| compound | case | method | remark | core-level C 1s binding-energy shift (relative to C bonded to 3 C and Sr in gaseous Sr(C5Me5)2) [eV] |
|---|---|---|---|---|
| α-cristobalite SiO2(101) with 4.9 single silanols per nm² | C atom (in C10H15Sr; bonded to 3 C and Sr; one of 5 alike) of reacted Sr(C5Me5)2 (split into C10H15Sr (on O) and C10H16 (with H from the slab, with no bond to the surface)), coverage 0.61 per nm² | PBEsol ΔSCF on r²SCAN+rVV10 geometries | not checked against measurements; other products may be lower | -0.27 |